Simulation summary

According to r2SCAN-L, Mo2SiGe3 (space group Amm2) has a computed band gap of 0.00 eV.

According to PBEsol, Ni$_3$Ge (space group P6$_3$/mmc) ([1$\bar{1}$00] axis strained uniaxially by +1.2%) has a computed band gap of 0.00 eV.

Experimentally, ScAl2 (C15 (Cu2Mg type), Fd-3m) has a band gap of 0 eV (a metal, no gap). At the HSE06 level, ScAl2 (space group P6/mmm) shows a computed band gap of 0.00 eV.

According to HSE12s, TaAuAl (space group I4mm) has a computed band gap of 0.00 eV.

At the PBEsol level, BeCd$_3$O$_4$ (space group I$\bar{4}$2m) shows a computed band gap of 0.33 eV.

According to DD-RSH-CAM, potassium azide (KN$_3$) (space group R$\bar{3}$m) (+2.25% shear, axes [1$\bar{1}$00] and [11$\bar{2}$0]) has a computed band gap of 8.03 eV.

According to HSE06, CaAu$_2$InS$_4$ (space group I$\bar{4}$2m) has a computed band gap of 0.00 eV.

According to HSE06, HfPdNi2Ge2 (space group P4mm) (+1% biaxial strain in the (001) plane) has a computed band gap of 0.00 eV.